r²SCAN predicts that InP (F-43m) at 6.25% Se occupancy of the P site (1.2×10²¹ Se atoms per cm³) (neutral dopant superlattice, r2SCAN+rVV10 cell parameters of the undoped host) (remark: the same calculation in HSE06 missed its lab check) has a SOC-induced change in the optical effective mass (undoped host, rigid-band approximation, same electron concentration) of 0.0 %.
r²SCAN gives SnO2 (P42/mnm) with F on 3.12% of the O sites (1.7×10²¹ cm⁻³) (periodic array of neutral dopants, at the undoped r2SCAN lattice) (remark: the same calculation in HSE06 missed its lab check) a SOC-induced change in the optical effective mass (undoped host, rigid-band approximation, same electron concentration) of 0.0 %.
r²SCAN gives InP (F-43m) at 6.25% Cd occupancy of the In site (1.2×10²¹ Cd atoms per cm³) (neutral dopant superlattice, r2SCAN+rVV10 cell parameters of the undoped host) (remark: the same calculation in HSE06 missed its lab check) a SOC correction to m*_opt for the undoped host with rigid bands filled to the same hole density of 4 %.
r²SCAN predicts that bulk GaAs (F-43m) in which 3.7% of the arsenic sites are occupied by carbon (impurity density 8.1×10²⁰ cm⁻³) (periodic charge-neutral doping, pristine r2SCAN lattice constants) (remark: the same calculation in HSE06 missed its lab check) has a SOC correction to m*_opt for the undoped host with rigid bands filled to the same hole density of 23 %.
r²SCAN gives GaAs (F-43m) with Ge on 3.12% of the Ga sites (6.9×10²⁰ cm⁻³) (periodic array of neutral dopants, at the undoped r2SCAN lattice) (remark: the same calculation in HSE06 missed its lab check) a SOC-induced change in the optical effective mass (undoped host, rigid-band approximation, same electron concentration) of 0.0 %.
r²SCAN gives bulk Ge (Fd-3m) containing Al_Ge defects at a site fraction of 1.85% (8.1×10²⁰ cm⁻³) (periodic array of neutral dopants, at the undoped r2SCAN lattice, conduction band edge taken at L) (remark: the same calculation in HSE06 missed its lab check) a SOC correction to m*_opt for the undoped host with rigid bands filled to the same hole density of 13 %.
r²SCAN gives β-phase Ga2O3 (C2/m) doped on Ga sites to W/(W + Ga) = 2.5 at.% (9.5×10²⁰ W atoms/cm³) (periodic array of neutral dopants, site beside 6 O, at the undoped r2SCAN lattice) (remark: the same calculation in HSE06 missed its lab check; dopant states pin the Fermi level, so the carrier count is an estimate) a SOC-induced change in the optical effective mass (undoped host, rigid-band approximation, same electron concentration) of 0.0 %.
r²SCAN gives InAs (F-43m) with Cd on 1.56% of the In sites (2.8×10²⁰ cm⁻³) (periodic array of neutral dopants, at the undoped r2SCAN+rVV10 lattice) (remark: the same calculation in HSE06 missed its lab check) a SOC correction to m*_opt for the undoped host with rigid bands filled to the same hole density of 21 %.
r²SCAN predicts that cubic In2O3 (space group Ia-3) in which H replaces 2.08% of the O atoms (9.5×10²⁰ cm⁻³) (periodic charge-neutral doping, pristine r2SCAN lattice constants) (remark: the same calculation in HSE06 missed its lab check) has a SOC-induced change in the optical effective mass (undoped host, rigid-band approximation, same electron concentration) of 0.0 %.
r²SCAN gives Ge (Fd-3m) with As on 1.85% of the Ge sites (8.1×10²⁰ cm⁻³) (periodic array of neutral dopants, at the undoped r2SCAN lattice, conduction band edge taken at L) (remark: the same calculation in HSE06 missed its lab check) a SOC-induced change in the optical effective mass (undoped host, rigid-band approximation, same electron concentration) of 0.0 %.
r²SCAN predicts that SnO2:H (P42/mnm, 1.04% of O sites, [H] = 5.7×10²⁰ cm⁻³) (periodic charge-neutral doping, pristine r2SCAN lattice constants) (remark: the same calculation in HSE06 missed its lab check) has a SOC-induced change in the optical effective mass (undoped host, rigid-band approximation, same electron concentration) of 0.0 %.